non-crystalline HfO2 carrying 6.7 OH per nm² of surface, Hf atom (in C8H25HfN4; bonded to 4 N, and to 2 O of the surface) of reacted Hf(NMe2)4 (turned into C8H25HfN4 (with H from the slab, on Hf and O)), coverage = 0.84/nm2; HSE06 ΔSCF on r²SCAN+rVV10 geometries (remark: its lab check passed, but had no case like this; one small patch, and a learned potential made the glass; other products may be lower; less sure for a transition metal in a compound); hafnium 4f7/2 core-electron binding energy shift (ΔCEBE) from the same level in the substrate 0.10 eV